Calculated properties

Within DFT (r2SCAN), a Ga atom (bonded to 4 O; 3.31 Å from the defect) at an O vacancy holding two H (charge +2; as one H on metal and a hydroxyl; the missing O was bonded to 3 Ga; nearest metals Ga at 1.9 Å, Ga at 2.3 Å, Ga at 2.5 Å, Ga at 2.7 Å and Ga at 2.9 Å) in a-Ga2O3 (remark: such values missed their lab check; a learned potential made the glass) is found to have a quadrupole coupling C_Q of ⁷¹Ga of 18.9 MHz and a field-gradient asymmetry η of 0.84.